{"compound": "monoclinic gallium aluminum nitride Ga3AlN4", "space_group": "Pm", "method": "MACE-MPA-0 (machine-learned potential)", "volume [Å³/atom]": 11.4}
{"compound": "orthorhombic HgMgZn2S2Se2", "space_group": "Ima2", "method": "PBEsol", "ΔH_f [eV/atom]": -0.71}
{"compound": "triclinic thallium indium aluminum bromide TlInAl2Br8", "space_group": "P-1", "system": "sheet, 1 layer", "method": "rev-vdW-DF2", "electron affinity χ [eV]": 3.86}
{"compound": "hexagonal indium telluride InTe", "space_group": "P63/mmc", "system": "sheet, 2 layers", "method": "PBE+D3(BJ)", "electron affinity χ [eV]": 4.10}
{"compound": "orthorhombic GaAlPAs", "space_group": "Pmm2", "system": "zinc dopant on an aluminum site, 1 in 8", "method": "PBEsol", "calculated largest energy gap near the Fermi level [eV]": 1.037, "calculated HOMO-LUMO energy gap ΔE_HL [eV]": 0.000}
{"compound": "orthorhombic indium gallium nitride In2GaN3", "space_group": "Cmc21", "system": "(100) face, 15.6 Å film", "method": "PBEsol", "calculated VBM–CBM gap [eV]": 0.42}
{"compound": "rhombohedral CdHgSSe", "space_group": "R3m", "system": "(11-20) face, 8.5 Å film", "method": "HSE06", "E_vac − E_VBM [eV]": 6.17}
{"compound": "β-Zn2V2O7", "space_group": "C2/m", "system": "(110) surface, 15.1 Å film", "method": "PW91", "electron affinity χ [eV]": 4.96}